We ran PBE on substitutional P on the C site (P_C) (3-fold site) in MoSiC2 (P63mc, No. 186) (P doping level: 6.25%) and found that its density of states N(E) averaged over approximately EF ± 0.4 eV is 0.456 states/eV per atom.
We ran r²SCAN on a (001)-oriented surface of YSc2N3 (Cmcm, No. 63) (11.7 Å slab) and found that its theoretical electronic band gap is 0.54 eV.
We ran HSE06@PBE on an atomically thin sheet of As2Se3 (P21/c, No. 14) (1 layer thick) and found that its theoretical lowest direct bandgap is 2.442 eV. When bulk As2Se3 (phase not stated) is measured, the smallest direct gap is 2.0 eV (single crystal, 300 K, optical absorption).
When a (010)-oriented surface of SiO2 (Pna21, No. 33) (10.7 Å slab) is calculated with rigid-ion Morse (force field) (remark: doubtful), the E_surf is 2.02 J/m^2. Measurements on SiO2 (phase not stated) find a mean surface energy of 0.287 J/m² (surface free energy in vacuo).